Computed values

reaction Al(hfac)Cl2* → AlCl2* + hfac* on Al/Cu-terminated θ-CuAl2(101), hfac: hexafluoroacetylacetonate by harmonic transition-state theory on rev-vdW-DF2 (remark: this method missed its lab check on barriers; DFT didn't follow the whole path) => log10 of the reaction probability per incident gas molecule at 300 °C -0.1
the reaction CH3CH2OH* → CH2CH2OH* + H* on Ru(0001) precovered with 1.9 (Cp) per nm², 1.59 nm² cell by harmonic transition-state theory on rev-vdW-DF2 (remark: this method missed its lab check on clean surfaces' barriers; any barrier to entering the layer is left out) => base-10 logarithm of the reaction probability per incident gas molecule at 300 °C, if not blocked by the layer -4.2
RhCl(PF3)2* → RhCl(PF3)* + PF3* on Rh(111) precovered with 15.9 Zn atoms/nm², 1.57 nm² surface supercell by harmonic transition-state theory on rev-vdW-DF2 (remark: this method missed its lab check on clean surfaces' barriers; no saddle was found on the path; may be too fast, as any rise to the separated fragments isn't counted) => log10 of the reaction probability per incident gas molecule at 300 °C 0.0
cleavage of adsorbed SiH2Cl2 to adsorbed SiHCl2 plus adsorbed H on Ru/Si-terminated CsCl-type RuSi(110) precovered to 16.5 Ru per nm², 0.97 nm² surface supercell by harmonic transition-state theory on optB88-vdW//rev-vdW-DF2 (remark: the same calculation in rev-vdW-DF2 missed its lab check on clean surfaces' barriers; the surface itself rearranges; the program warned about an electronic state; no saddle was found on the path; further bonds break past the saddle) => log10 of the reaction probability per incident gas molecule at 300 °C 0.0
CH3CH2OH* → CH3CH2O* + H* over Mo(110) carrying 1.1 PhMe/nm², 1.75 nm² surface supercell by harmonic transition-state theory on RPBE//rev-vdW-DF2 (remark: any barrier to entering the layer is left out) => base-10 logarithm of the reaction probability per incident gas molecule at 300 °C, if not blocked by the layer -4.8
CH3CH2I* → CH3CHI* + H* on Cp-precovered Ir(111) (1.9 Cp/nm²), 1.61 nm² surface supercell by harmonic transition-state theory on r2SCAN+rVV10//rev-vdW-DF2 (remark: the same calculation in rev-vdW-DF2 missed its lab check on clean surfaces' barriers; the layer has a lower arrangement that the search missed; any barrier to entering the layer is left out; further bonds break past the saddle) => base-10 logarithm of the reaction probability per incident gas molecule at 300 °C, if not blocked by the layer -2.6
reaction SiHCl3* → SiCl3* + H* on Si-terminated IrSi(011) (axes b < a < c) precovered with 3.8 PF3 per nm², 1.57 nm² surface supercell by harmonic transition-state theory on RPBE//rev-vdW-DF2 (remark: may be too fast, as any rise to the separated fragments isn't counted) => base-10 logarithm of the reaction probability per incident gas molecule at 300 °C, if not blocked by the layer -18.7
the reaction SiH2I2* → SiHI2* + H* on Si-terminated NiSi2(111) precovered with 5.2 CH2CHCH2 per nm², 1.15 nm² cell by harmonic transition-state theory on rev-vdW-DF2 (remark: this method missed its lab check on clean surfaces' barriers; the layer has a lower arrangement that the search missed; the surface itself rearranges; the search may have missed a lower arrangement of the layer; the barrier may be too low, as DFT didn't follow the whole path) => base-10 logarithm of the reaction probability per incident gas molecule at 300 °C, if not blocked by the layer -9.5
surface reaction Si2Cl6(a) → 2 SiCl3(a) on Si-terminated Mo3Si (110) precovered with 5.9 Br per square nanometre, 1.35 nm² surface supercell by harmonic transition-state theory on RPBE//rev-vdW-DF2 (remark: the layer rearranges into a higher form than its reference, and a lower one may exist; a lower path may have been missed; may be too fast, as any rise to the separated fragments isn't counted; further bonds break past the saddle) => base-10 logarithm of the reaction probability per incident gas molecule at 300 °C, if not blocked by the layer -42.1
reaction Ni(CH2CHCH2)(Cp)* → Ni(CH2CHCH2)* + (Cp)* on Ni-terminated δ-Ni2Si(100) (axes b < a < c) precovered with 22.9 Ni per nm², 1.05 nm² surface supercell by harmonic transition-state theory on RPBE//rev-vdW-DF2 (remark: the program warned about an electronic state; may be too fast, as any rise to the separated fragments isn't counted) => log10 of the reaction probability per incident gas molecule at 300 °C 0.0
the reaction AlH3(N(CH3)3)* → AlH3* + N(CH3)3* on Al-terminated Al3Ti(110) precovered with 15.0 F per nm², 1.4 nm² cell by harmonic transition-state theory on r2SCAN+rVV10//rev-vdW-DF2 (remark: the same calculation in rev-vdW-DF2 missed its lab check on clean surfaces' barriers; the surface itself rearranges; counts from the reactant's rearranged layer; may include a further rebuilding of the surface; may be too fast, as any rise to the separated fragments isn't counted) => base-10 logarithm of the reaction probability per incident gas molecule at 300 °C, if not blocked by the layer -11.6
the reaction Al(CH3)2Cl* → Al(CH3)2* + Cl* on Al/Sc-terminated Al3Sc(111) precovered with 3.0 (Cp) per nm², 2.03 nm² cell by harmonic transition-state theory on RPBE//rev-vdW-DF2 (remark: the saddle has no imaginary mode on a rigid slab; the surface itself rearranges; may include a further rebuilding of the surface; may be too fast, as any rise to the separated fragments isn't counted) => base-10 logarithm of the reaction probability per incident gas molecule at 300 °C, if not blocked by the layer -13.7
SiH3CH3(ads) → CH3(ads) + SiH3(ads) on NbSi2(10-12) (Si termination, F precoverage 16.3 nm⁻²), 1.53 nm² surface supercell by harmonic transition-state theory on optB88-vdW//rev-vdW-DF2 (remark: the same calculation in rev-vdW-DF2 missed its lab check on clean surfaces' barriers; the layer has a lower arrangement that the search missed; the surface itself rearranges; the layer rearranges into a higher form than its reference, and a lower one may exist; may include a further rebuilding of the surface; a lower path, on which other bonds change too, may exist) => base-10 logarithm of the reaction probability per incident gas molecule at 300 °C, if not blocked by the layer -42.7
elementary step SiH3CH3* → CH3* + SiH3* on the Si-terminated tetragonal WSi2(112) slab bearing 14.5 additional Si adatoms per nm², 1.24 nm² surface supercell by harmonic transition-state theory on optB88-vdW//rev-vdW-DF2 (remark: the same calculation in rev-vdW-DF2 missed its lab check on clean surfaces' barriers; the surface itself rearranges; the layer rearranges into a lower form than its reference; the search may have missed a lower arrangement of the layer) => log10 of the reaction probability per incident gas molecule at 300 °C -14.1
the reaction Ni(CH2CHCH2)(Cp)* → Ni(cyclo[CCHCHCHCH])(CH2CHCH2)* + H* on Ni/Si-terminated NiSi(111) precovered with 2.6 H per nm², 1.16 nm² cell by harmonic transition-state theory on r2SCAN+rVV10//rev-vdW-DF2 (remark: the same calculation in rev-vdW-DF2 missed its lab check on clean surfaces' barriers; the layer rearranges into a higher form than its reference, and a lower one may exist; any barrier to entering the layer is left out; may be too fast, as any rise to the separated fragments isn't counted) => base-10 logarithm of the reaction probability per incident gas molecule at 300 °C, if not blocked by the layer -0.6
AlH(CH3)2* dissociation to AlH(CH3)* + CH3* on Rh-precovered RhAl(110) (Al/Rh termination, 15.8 Rh adatoms nm⁻²), 1.01 nm² surface supercell by harmonic transition-state theory on r2SCAN+rVV10//rev-vdW-DF2 (remark: the same calculation in rev-vdW-DF2 missed its lab check on clean surfaces' barriers; the barrier may be far too high, as the top wasn't joined to the reactant; no saddle, as the path falls straight to the products) => log10 of the reaction probability per incident gas molecule at 300 °C 0.0
dissociation of adsorbed C2H2 into 2 CH* on Al/Co-terminated CoAl(110) precovered with 4.4 AlCl nm⁻², 0.91 nm² surface supercell by harmonic transition-state theory on RPBE//rev-vdW-DF2 (remark: the barrier may be too high, as the path starts above the reactants' lowest state; any barrier to entering the layer is left out) => base-10 logarithm of the reaction probability per incident gas molecule at 300 °C, if not blocked by the layer -0.4
reaction Ru(chd)(CO)3* → Ru(chd)(CO)2* + CO* on Al-terminated RuAl(100) precovered with 1.2 chd per nm², 1.61 nm² cell, chd: 1,3-cyclohexadiene by harmonic transition-state theory on optB88-vdW//rev-vdW-DF2 (remark: the same calculation in rev-vdW-DF2 missed its lab check on clean surfaces' barriers; the saddle has no imaginary mode on a rigid slab; any barrier to entering the layer is left out; DFT didn't follow the whole path; may be too fast, as any rise to the separated fragments isn't counted) => base-10 logarithm of the reaction probability per incident gas molecule at 300 °C, if not blocked by the layer -2.0
the reaction Co(iPr-amd)2* → Co(CH3CH(CH2)NC(CH3)NCH(CH3)CH3)(iPr-amd)* + H* on Co/Si-terminated CoSi(100) precovered with 3.8 I per nm², 1.56 nm² cell, iPr-amd: N,N'-diisopropylacetamidinate by harmonic transition-state theory on RPBE//rev-vdW-DF2 (remark: the barrier may be too high, as the path starts above the reactants' lowest state; the search may have missed a lower arrangement of the layer; any barrier to entering the layer is left out; may be too fast, as any rise to the separated fragments isn't counted; may be bound too weakly, as this method favours another spin) => base-10 logarithm of the reaction probability per incident gas molecule at 300 °C, if not blocked by the layer -26.0
SiH3N(CH3)2* dissociation into SiH2N(CH3)2* and H* on Si-terminated CoSi2(111) with 9.0 preadsorbed Cl atoms per nm², 1.12 nm² surface supercell by harmonic transition-state theory on RPBE//rev-vdW-DF2 (remark: the surface itself rearranges; the layer rearranges into a higher form than its reference, and a lower one may exist; may include a further rebuilding of the surface; may be too fast, as any rise to the separated fragments isn't counted) => base-10 logarithm of the reaction probability per incident gas molecule at 300 °C, if not blocked by the layer -22.9
reaction AlH3(N(CH3)3)* → AlH3* + N(CH3)3* on Al-terminated Al3Ta(110) precovered with 7.2 Br per nm², 1.4 nm² surface supercell by harmonic transition-state theory on optB88-vdW//rev-vdW-DF2 (remark: the same calculation in rev-vdW-DF2 missed its lab check on clean surfaces' barriers; the layer has a lower arrangement that the search missed; the surface itself rearranges; may include a further rebuilding of the surface; the saddle is mainly another motion than the bond's breaking; may be too fast, as any rise to the separated fragments isn't counted) => base-10 logarithm of the reaction probability per incident gas molecule at 300 °C, if not blocked by the layer -0.9
HCl* → Cl* + H* step on Si-terminated TaSi2(10-12) carrying a preadsorbed chlorine density of 5.2 per nm², 1.53 nm² surface supercell by harmonic transition-state theory on rev-vdW-DF2 (remark: this method missed its lab check on clean surfaces' barriers; any barrier to entering the layer is left out) => base-10 logarithm of the reaction probability per incident gas molecule at 300 °C, if not blocked by the layer -1.4